Calculated properties

MgTiNi2Bi2 (R3m), (11-20) surface, 6.4 Å film / DFT (PBEsol) / average nearest-neighbour interatomic distance 2.516 Å / film thickness (nucleus to nucleus) 4.930 Å / shortest interatomic distance 2.343 Å
BGaAlSb3 (P3m1), (11-20) surface, 8.3 Å film / DFT (PBEsol) / average nearest-neighbour interatomic distance 2.450 Å / film thickness (nucleus to nucleus) 7.279 Å / shortest interatomic distance 2.247 Å
(100) Cd2Al5 surface (I4/mmm, #139), slab thickness = 5.9 Å / DFT (PBEsol) / average nearest-neighbour interatomic distance 2.757 Å / film thickness (nucleus to nucleus) 4.620 Å / shortest interatomic distance 2.656 Å
Ga5P2As3 (R3m), (11-20) surface, 4.0 Å film / DFT (PBE) / average nearest-neighbour interatomic distance 2.365 Å / film thickness (nucleus to nucleus) 2.616 Å / shortest interatomic distance 2.311 Å
(100) PdNiGe2 surface (Pmn21, #31), slab thickness = 3.6 Å / DFT (PBE) / average nearest-neighbour interatomic distance 2.476 Å / film thickness (nucleus to nucleus) 2.684 Å / shortest interatomic distance 2.476 Å
α-ThSi2-type LaSi2 (I41/amd), (100) surface, 6.5 Å film / DFT (PBE) / average nearest-neighbour interatomic distance 2.600 Å / film thickness (nucleus to nucleus) 4.391 Å / shortest interatomic distance 2.350 Å
AgSi4 (Fmmm), (100) surface, 7.4 Å film / DFT (PBEsol) / average nearest-neighbour interatomic distance 2.411 Å / film thickness (nucleus to nucleus) 5.702 Å / shortest interatomic distance 2.324 Å
α-SnO (P4/nmm, #129), ultrathin sheet, 4-layer slab / PBE+D3(BJ) / average nearest-neighbour interatomic distance 2.245 Å / thickness d from the bottommost to the topmost atom 16.72 Å / average spacing between neighboring layers 4.789 Å
Ba2YTaO6 (Fm-3m), (110) surface, 6.0 Å film / DFT (PBE) / average nearest-neighbour interatomic distance 2.120 Å / film thickness (nucleus to nucleus) 5.135 Å / shortest interatomic distance 1.862 Å
chalcopyrite AgAlSe2 (I-42d), (110) surface, 8.5 Å film / DFT (PBE) / average nearest-neighbour interatomic distance 2.434 Å / film thickness (nucleus to nucleus) 7.504 Å / shortest interatomic distance 2.312 Å
(100) α-ZrSi surface, slab thickness = 10.4 Å / DFT (PBEsol) / average nearest-neighbour interatomic distance 2.558 Å / film thickness (nucleus to nucleus) 8.833 Å / shortest interatomic distance 2.426 Å
VTiO4 (Cmmm), (010) surface, 9.8 Å film / DFT (PBEsol) / average nearest-neighbour interatomic distance 1.875 Å / film thickness (nucleus to nucleus) 8.871 Å / shortest interatomic distance 1.782 Å
HfZrO4 (P21), (001) surface, 10.6 Å film / DFT (PBE) (remark: doubtful: the cells may differ in a second way, such as a distortion that only some of them made, so their differences needn't come from the stated change) / average nearest-neighbour interatomic distance 2.019 Å / film thickness (nucleus to nucleus) 10.12 Å
(110) AlRhCo2 surface (Pmmm, #47), slab thickness = 4.2 Å / DFT (PBEsol) / average nearest-neighbour interatomic distance 2.454 Å / film thickness (nucleus to nucleus) 2.534 Å / shortest interatomic distance 2.397 Å
WS2 (P63/mmc, #194), ultrathin sheet, 1L / PBE+D3(BJ) / average nearest-neighbour interatomic distance 2.411 Å / thickness d from the bottommost to the topmost atom 3.152 Å / unit-cell parameter a 3.159 Å
ordered Sc0.5Al0.5N, (110)-oriented film, thickness ≈ 8 Å, indexed as {100} in the underlying cubic cell, Ga substituted for the outermost Sc / DFT-LDA / average nearest-neighbour interatomic distance 2.036 Å / thickness d from the bottommost to the topmost atom 6.492 Å / distance from a substituent to the closest unsubstituted atom of the slab 2.029 Å
Ag2In3, (0001)-oriented film, thickness ≈ 12 Å, Sb substituted for the outermost In / DFT (PBEsol) / average nearest-neighbour interatomic distance 2.821 Å / thickness d from the bottommost to the topmost atom 9.740 Å / distance from a substituent to the closest unsubstituted atom of the slab 2.823 Å
(11-20) ordered Ga0.75Al0.25As surface (P3m1, #156), slab thickness = 10.1 Å / DFT (PBE) / average nearest-neighbour interatomic distance 2.469 Å / film thickness (nucleus to nucleus) 8.546 Å / shortest interatomic distance 2.425 Å
(100) MnCoB2 surface (Pmn21, #31), slab thickness = 4.5 Å / DFT (PBEsol) / average nearest-neighbour interatomic distance 1.938 Å / film thickness (nucleus to nucleus) 3.047 Å / shortest interatomic distance 1.780 Å
(11-20) SiWN2 surface (P3m1, #156), slab thickness = 7.2 Å / DFT (PBE) / average nearest-neighbour interatomic distance 1.843 Å / film thickness (nucleus to nucleus) 6.452 Å / shortest interatomic distance 1.726 Å
(110) Na2CdPb surface (F-43m, #216), slab thickness = 8.0 Å / DFT (PBE) / average nearest-neighbour interatomic distance 3.170 Å / film thickness (nucleus to nucleus) 7.126 Å / shortest interatomic distance 3.040 Å
InAl6 (C2/m), (100) surface, 9.4 Å film / DFT (PBEsol) / average nearest-neighbour interatomic distance 2.810 Å / film thickness (nucleus to nucleus) 9.310 Å / shortest interatomic distance 2.765 Å
(110) TiTaGe2Si2 surface (F222, #22), slab thickness = 6.3 Å / DFT (PBEsol) / average nearest-neighbour interatomic distance 2.465 Å / film thickness (nucleus to nucleus) 5.999 Å / shortest interatomic distance 2.389 Å
(111) CeSn3 surface (Pm-3m, #221), slab thickness = 8.2 Å / DFT (PBE) / average nearest-neighbour interatomic distance 3.277 Å / film thickness (nucleus to nucleus) 5.618 Å / shortest interatomic distance 3.194 Å